Simulation summary

PdPtGeSi (No. 6) was studied in LDA, where its electronic density of states near the Fermi level (within about 0.2 eV) equals 0.278 states/eV per atom.
Pt2CuAl6 (I4/mmm) (+1.5% biaxial strain in the (001) plane) was studied in r2SCAN+SOC, where its electronic density of states near the Fermi level (within about 0.2 eV) equals 0.346 states/eV per atom and its half-trace of the in-plane stress tensor (compression negative) equals 2.582 GPa.
Within LDA, SnSi3C2Ge2 (Cm) is found to have an electronic density of states near the Fermi level (within about 0.2 eV) of 0.087 states/eV per atom.
NbWSe3Te (No. 156) (+1.5% biaxial strain in the (0001) plane) was studied in PBE+D3(BJ), where its electronic density of states near the Fermi level (within about 0.2 eV) equals 0.595 states/eV per atom, its strain-induced change in total energy equals 4.841 meV per atom and its half-trace of the in-plane stress tensor (compression negative) equals 2.655 GPa.
Within GGA-PBE, La2RuScO6 (No. 87) is found to have an electronic density of states near the Fermi level (within about 0.2 eV) of 0.414 states/eV per atom, a near-EF spin polarization of -96.66 % and a maximum site-projected spin moment of 0.816 Bohr magnetons.
Cd2AsBr (R-3m) (on the lattice of Cd2AsI) was studied in r²SCAN, where its electronic density of states near the Fermi level (within about 0.2 eV) equals 0.195 states/eV per atom and its average Fermi velocity equals 5.136 10⁵ m/s.
cubic Laves phase SrIr2 was studied in PW91+SOC, where its electronic density of states near the Fermi level (within about 0.2 eV) equals 1.035 states/eV per atom.
Within GGA-PBEsol, ScTe (P63/mmc) (started as P63/mmc) is found to have an electronic density of states near the Fermi level (within about 0.2 eV) of 0.522 states/eV per atom and a relative energy E_rel vs. the NiAs-type polymorph of 8.810 meV per atom.
bcc titanium was studied in GGA-PBE, where its electronic density of states near the Fermi level (within about 0.2 eV) equals 2.303 states/eV per atom and its average Fermi velocity equals 2.975 10⁵ m/s.
ZrNbO4 (No. 115) (+1.5% biaxial strain in the (001) plane) was studied in revPBE (remark: doubtful: the average over energy may be far from the value at the Fermi level itself, and can even change the other way), where its electronic density of states near the Fermi level (within about 0.2 eV) equals 0.650 states/eV per atom.
Within r²SCAN, D019 MoRh3 (No. 194) is found to have an electronic density of states near the Fermi level (within about 0.2 eV) of 0.814 states/eV per atom.
Within GGA-PBE, RuPtNi2Ge4 (No. 6) is found to have an electronic density of states near the Fermi level (within about 0.2 eV) of 0.304 states/eV per atom.
Within r²SCAN, C15 TiCo2 (No. 227) is found to have an electronic density of states near the Fermi level (within about 0.2 eV) of 1.282 states/eV per atom.
Within GGA-PBE, Ag2Cu3NiSn2 (No. 6) (-3.6% biaxial strain in the (001) plane, other dimensions held) is found to have an electronic density of states near the Fermi level (within about 0.2 eV) of 0.317 states/eV per atom, a strain-induced change in total energy of 34.32 meV per atom and a half-trace of the in-plane stress tensor (compression negative) of -10.37 GPa.
Within r²SCAN, SnCdTe2 (No. 12) (on the lattice of SnGeTe2) is found to have an electronic density of states near the Fermi level (within about 0.2 eV) of 0.226 states/eV per atom and an average Fermi velocity of 6.354 10⁵ m/s.
Within GGA-PBEsol, Sc3CoBC3 (Cm) is found to have an electronic density of states near the Fermi level (within about 0.2 eV) of 0.457 states/eV per atom.
Within GGA-PBEsol, δ-tungsten mononitride is found to have an electronic density of states near the Fermi level (within about 0.2 eV) of 0.491 states/eV per atom and an average Fermi velocity of 7.332 10⁵ m/s.
Within AM05, Li2CuNbO4 (No. 187) is found to have an electronic density of states near the Fermi level (within about 0.2 eV) of 0.279 states/eV per atom.
Within GGA-PBE, RuPbS4 (No. 65) (on the lattice of RuPtS4) is found to have an electronic density of states near the Fermi level (within about 0.2 eV) of 0.775 states/eV per atom.
TaCo2 (No. 227) was studied in GGA-PBE, where its electronic density of states near the Fermi level (within about 0.2 eV) equals 1.422 states/eV per atom, its near-EF spin polarization equals -13.42 % and its maximum site-projected spin moment equals 0.247 Bohr magnetons.
hcp aluminum was studied in GGA-PBE, where its electronic density of states near the Fermi level (within about 0.2 eV) equals 0.428 states/eV per atom and its average Fermi velocity equals 14.69 10⁵ m/s.
WMoCu3Al3 (Pmm2) (+1.6% uniaxial strain along [100]) was studied in GGA-PBE, where its electronic density of states near the Fermi level (within about 0.2 eV) equals 0.513 states/eV per atom, its strain-induced change in total energy equals 0.963 meV per atom and its uniaxial stress (tension positive) equals 1.476 GPa.
Within r²SCAN, Ta2Ag (No. 65) is found to have an electronic density of states near the Fermi level (within about 0.2 eV) of 0.833 states/eV per atom.
Within GGA-PBE, TaMoRuCo (Pmmm) is found to have an electronic density of states near the Fermi level (within about 0.2 eV) of 1.072 states/eV per atom and an average Fermi velocity of 4.333 10⁵ m/s.